According to TM, a film, in (001) orientation, of TaPd<sub>2</sub> (approximately 12 Å thick) has a calculated band gap of 0.0 eV. At the DFT-LDA level, the Ru<sub>W</sub> defect in orthorhombic tungsten trioxide in Pbcn (1/8 substitution) (remark: doubtful: it includes the strain energy of another functional's geometry) shows a substitution energy of 6.6 eV. According to HSE06 hybrid DFT, the V<sub>Mg</sub><sup>0</sup> defect in tetragonal MgLaSi<sub>2</sub> in I4<sub>1</sub>/amd (32-site supercell, all Δμ = 0 relative to the elemental phases) (remark: doubtful: it includes the strain energy of another functional's geometry) has a formation energy of 1.6 eV. At the DFT-LDA level, tetragonal Cu<sub>2</sub>InAlTe<sub>4</sub> in I-4 shows a calculated widest gap near the Fermi level of 0.455 eV and a calculated gap between filled and empty levels of 0.455 eV. According to DFT (PBEsol), the Pd<sub>Ni</sub> defect (site 2 of 4) in trigonal IrCo<sub>5</sub>Ni<sub>4</sub> in P3m1 (8.33% Pd substitution) has a lattice constant a of 2.528 Å, a lattice constant c of 20.06 Å, a mean distance from the doped site to its 12 nearest neighbours of 2.575 Å and a change in volume per atom of 1.278 %. At the MACE-MPA-0 (machine-learned potential) level, rhombohedral MgAl<sub>2</sub>SnO<sub>6</sub> in R3 shows a volume of 10 Å³/atom. At the HSE06 hybrid DFT level, Co substituting for Rh in KRhTe2 in P-3m1 (1 in 9) shows a substitution energy of 1.3 eV. According to r2SCAN meta-GGA, Fr3RbAg4 in Pmmm has a density of states within about 0.4 eV of the Fermi level of 0.074 states/eV per atom. At the optB88-vdW level, L1₂-ordered Pt<sub>3</sub>Ag (remark: doubtful) shows a mean Fermi velocity of 3.937 10⁵ m/s. At the HSE06 hybrid DFT level, In2Al3P2As3 in Imm2 shows a calculated band gap of 1.8 eV. At the HSE06 hybrid DFT level, a (010) slab of monoclinic W<sub>4</sub>Mo<sub>2</sub>C<sub>3</sub> in Cm (film 9.0 angstroms in thickness) shows a work function of 4.7 eV. At the HSE06 hybrid DFT level, the P<sub>N</sub> defect (site 2 of 4) in monoclinic Zr<sub>7</sub>C<sub>3</sub>N<sub>4</sub> in Cm (1/12 substitution) shows a density of states within about 0.4 eV of the Fermi level of 0.200 states/eV per atom. In the lab, undoped V2O5 (Pmmn) shows a band gap of 2.4 eV. According to r2SCAN meta-GGA, the Ge<sub>O</sub> defect (site 5 of 5) in β-vanadium pentoxide in P2<sub>1</sub>/m (1/20 substitution) has a calculated widest gap near the Fermi level of 0.470 eV and a calculated gap between filled and empty levels of 0.223 eV. According to r2SCAN meta-GGA, a (100) slab of tetragonal MgMnPd<sub>6</sub> in I4mm (film 5.8 angstroms in thickness) has a density of states within about 0.2 eV of the Fermi level of 0.652 states/eV per atom, a spin polarisation near the Fermi level of -2.43 % and a largest spin moment on one atom of 4.252 μB. According to DFT (PBEsol), In substituting for Ti (site 3 of 3) in PbTi3O7 in P21/m (1 in 12) (remark: doubtful: the moment doesn't fit the electron count, so bands are partly filled on this k-mesh) has a net spin moment of the cell of 0.555 μB and a largest spin moment on one atom of 0.081 μB. At the r2SCAN meta-GGA level, the Xe<sub>i</sub><sup>0</sup> defect in tetragonal Sr<sub>2</sub>Cu<sub>4</sub>GaSn<sub>3</sub> in P-4m2 (30-atom supercell) shows a largest shift of a host atom of 2.481 Å. According to r2SCAN+SOC, the (0001) surface of Ti2VMo2 in R-3m (18.0 Å film) has a density of states within about 0.2 eV of the Fermi level of 1.182 states/eV per atom. According to MACE-MPA-0 (machine-learned potential), rocksalt titanium monoxide has a shear modulus (Hill average) of 70.86 GPa, a Young's modulus (Hill average) of 191.8 GPa, an elastic constant C11 of 351.3 GPa, an elastic constant C12 of 150.9 GPa, an elastic constant C44 of 56.03 GPa and a Poisson's ratio (Hill average) of 0.353. At the r2SCAN+rVV10 level, trigonal Ca<sub>3</sub>RuFe<sub>2</sub>O<sub>9</sub> in P-3m1 shows a calculated band gap of 0.0 eV. Experiment gives Ga2S3 (Cc) a band gap of 2.8 eV. At the vdW-DF2 level, monoclinic Ga2S3 in Cc shows a calculated widest gap near the Fermi level of 1.778 eV and a calculated gap between filled and empty levels of 1.778 eV. At the r2SCAN meta-GGA level, Cr2WMoC4 in Pmm2 shows a density of states within about 0.4 eV of the Fermi level of 0.273 states/eV per atom. According to WC, monoclinic Ca<sub>2</sub>La<sub>2</sub>AlGaS<sub>8</sub> in Pm (remark: doubtful: it includes the strain energy of another functional's geometry) has a formation energy of -1.8 eV/atom. According to LAK, rhombohedral CdAt<sub>2</sub> in R-3m (remark: doubtful: it includes the strain energy of another functional's geometry) has a formation energy of -0.8 eV/atom. According to DFT (PBEsol), a (100) slab of monoclinic Pt<sub>3</sub>Pd<sub>7</sub> in C2/m (film 20.6 angstroms in thickness) has a density of states within about 0.2 eV of the Fermi level of 1.979 states/eV per atom.